Simulation summary

Compound; Space group; Case; Method; Remark; Result
tetragonal PdMoHf2; P4/mmm; (110) facet, slab thickness = 7.0 Å; r2SCAN+SOC; -; average DOS within approximately ±0.2 eV of the Fermi level 0.999 states/eV per atom
Cs2KI3; P-3m1; -; hybrid DFT (HSE06); -; formation energy -1.73 eV/atom
rhombohedral MoTiZr2C4; R3m; neutral C self-interstitial, 32-site supercell, all Δμ = 0 relative to the elemental phases; TPSS; doubtful: it includes the strain energy of another functional's geometry; energy of formation 3.33 eV
rhombohedral Tl2ScKI6; R3; neutral interstitial Cu, 30 atoms/cell; LC-ωPBE; doubtful; computed largest energy gap near the Fermi level 4.882 eV
monoclinic ditin trioxide; C2/m; -; HISS; -; electron effective mass 0.36 mₑ
hexagonal Y2CS; P63/mmc; -; DFT (r2SCAN); -; "lattice parameter along the a axis 3.712 angstrom; cell length c 12.90 angstrom"
tetragonal Pd5MnAs; P4/mmm; -; hybrid DFT (HSE06); -; "average DOS within approximately ±0.4 eV of the Fermi level 0.230 states/eV per atom; spin polarization ratio near the Fermi energy 21.60 %; largest atomic spin magnetic moment 4.521 μB"
monoclinic Au4Pd3Ti2; C2/m; -; r2SCAN+rVV10+SOC; doubtful: it includes the strain energy of another functional's geometry; formation energy -0.50 eV/atom